{"compound": "InGaZnO4 (R3m) doped with zirconium to 4.9×10²⁰ atoms/cm³ (4% of the gallium sites)", "system": "crystal with separate Ga and Zn layers, neutral dopants in a periodic supercell, undoped r2SCAN lattice parameters, without SOC", "method": "LAK on r²SCAN geometries", "remark": "the same calculation in HSE06 missed its lab check", "calculated shift in bandgap energy from the undoped to the doped crystal (host-like band edges) [eV]": 0.042}
{"compound": "3C-SiC", "space_group": "F-43m", "system": "S on C's site, charge +2, no free-carrier scattering", "method": "PBEsol (partly with r²SCAN force constants) + T-matrix and Boltzmann transport", "remark": "the same calculation in r2SCAN missed its lab check on dopants that give free carriers; the defect's scattering is probably a little low; may not be converged in the phonon mesh", "threshold defect concentration (10% decrease in lattice thermal conductivity κ_lat, 300 K) [cm^-3]": 9.5e+18, "threshold defect concentration (50% decrease in lattice thermal conductivity κ_lat, 300 K) [cm^-3]": 2.1e+20}
{"compound": "aqueous conversion of [Bi(HO2)2(H2O)4]⁺ (roughly octahedral, singlet, ligand bound by 2 O, protonated at O ×2) to [Bi(HO2)2(H2O)3]⁺ (square pyramidal, singlet, ligand bound by 2 O, protonated at O ×2)", "system": "balanced by liquid water; ligand, in any protonation state: peroxide", "method": "LC-ωPBE-D3(BJ)/SMD//B3LYP-D4 with no outer waters", "remark": "not checked against measurements", "standard free energy change ΔG° at 25 °C [kJ mol⁻¹]": -7.0}
{"compound": "hcp-Re(0001)/fcc-Ir(111) heterointerface", "system": "bottom layer first, strain at most 0.7%, close-packed rows parallel", "method": "RPBE", "remark": "the same calculation in r2SCAN missed its lab check; an idealized interface", "work of adhesion between the lower Re and the upper Ir [J/m2]": 5.27}
{"compound": "bare, unpassivated (001) surface of the C54 polymorph of TiSi2", "system": "Cl atom (bonded to Ti of the surface) of reacted SiMe3Cl (split into C3H9Si (on Si and Ti) and Cl (on Ti)), adsorption density 0.64 nm⁻²", "method": "r²SCAN ΔSCF on r²SCAN+rVV10 geometries", "remark": "not checked against measurements; the thin slab distorts; the surface is metastable, as it has a lower form; other products may be lower", "core-level Cl 2p3/2 binding-energy shift (relative to Cl bonded to Si in gaseous SiMe3Cl, after adding the adsorbate-free surface's work function) [eV]": -3.40, "initial-state part of the Cl 2p3/2 shift (relative to Cl bonded to Si in gaseous SiMe3Cl, after adding the adsorbate-free surface's work function) [eV]": -0.60, "final-state (screening) part of the Cl 2p3/2 shift (relative to Cl bonded to Si in gaseous SiMe3Cl, after adding the adsorbate-free surface's work function) [eV]": -2.80}
{"compound": "amorphous SiO2 with 4.1 OH per nm²", "system": "O atom (in C4H10AlO; bonded to C and Al; accepting an H bond from O) of reacted AlMe2(OiPr) (split into C4H10AlO (on O) and CH3 (on Si)), coverage 0.69 per nm²", "method": "PBEsol ΔSCF on r²SCAN+rVV10 geometries", "remark": "its lab check passed, but had no case like this; one small patch, and a learned potential made the glass; the surface is metastable, as it has a lower form; other products may be lower", "O 1s BE (vs. E_vac of the adsorbate-free surface, one-point calibration to experiment) [eV]": 537.53, "binding energy offset of the oxygen 1s photoemission peak from the substrate's own peak [eV]": -0.63}
{"compound": "threefold-coordinated N with a dangling bond (bonded to three Ga) near the Al2O3/GaN(0001) interface", "system": "1.0 Å into the GaN from interface 2, the N face, (000-1), of GaN against Al2O3, total charge 0, reaction: N• + H2 → N-H + H", "method": "r²SCAN+rVV10", "remark": "one path at one site in one model; the start is hardly a minimum; not checked against measurements", "forward barrier height [eV]": 0.00, "energy difference between final and initial states, E_f − Ei [eV]": -0.50}
{"compound": "wurtzite ZnO with Cd on 41.7% of the cation sites", "system": "stress-free, one quasi-random Zn28Cd20O48 cell, lowest unconstrained path found for polarization reversal in 48 formula units", "method": "r²SCAN+rVV10", "remark": "not checked against measurements", "energy barrier for polarization reversal [meV per formula unit]": 53.2}
{"compound": "InGaZnO4 with an amorphous structure", "system": "O atom (neighbours Ga at 1.85 Å (which has 4 O), In at 2.09 Å (5 O), In at 2.23 Å (5 O); 2.83 Å from the defect) at an O vacancy (charge +2; the missing O was bonded to 3 In and 1 Ga; nearest metals In at 2.2 Å, Ga at 2.2 Å, In at 2.4 Å, In at 2.9 Å and Zn at 3.5 Å)", "method": "r2SCAN", "remark": "such values missed their lab check; a learned potential made the glass", "¹⁷O quadrupole coupling C_Q (eQV_zz/h) [MHz]": -4.39, "electric-field-gradient (EFG) asymmetry η": 0.61}
{"compound": "amorphous oxide with a metal composition of In:Ga:Zn = 1:3:6", "system": "mean spectrum of 32 random O atoms, defect-free, 1 eV broadening, energy axis calibrated against the measured ZnO peak", "method": "LAK with a full core hole on r²SCAN geometries", "remark": "such values missed their lab check; a learned potential made the glass", "O K-edge absorption onset at a cross section of 0.25 Mb [eV]": 532.16, "O K-edge XAS centroid (528–548 eV) [eV]": 538.55, "photon energy at the only peak of the oxygen K-edge X-ray absorption spectrum [eV]": 534.8}
{"compound": "clean RuAl(110) slab", "system": "surface Ru atom (bonded to 6 Al and 4 Ru, and to C and Si of the adsorbate; 0.2 Å above the adsorbate-free surface's top heavy atom) beside reacted SiHMe3 (split into C2H6Si (on Ru), H (on Ru) and CH3 (on Ru)), adsorption density 1.00 nm⁻²", "method": "r²SCAN+rVV10", "remark": "other products may be lower", "smallest bond length d(Ru–Al) [Å]": 2.60, "distance from Ru to its farthest bonded Al neighbor [Å]": 2.79, "min. Ru-Ru bond distance [Å]": 2.82, "maximum bond distance r_max(Ru–Ru) [Å]": 3.15, "Ru(surface)-C(adsorbate) bond distance [Å]": 2.20, "Ru(surface)-Si(adsorbate) bond distance [Å]": 2.43}
{"compound": "reaction Ru(C6H6)* → Ru(cyclo[CCHCHCHCHCH])* + H* on Ru(0001)", "method": "rev-vdW-DF2", "remark": "this method missed its lab check", "activation energy (Ea) relative to the adsorbed reactant state [eV]": 1.15}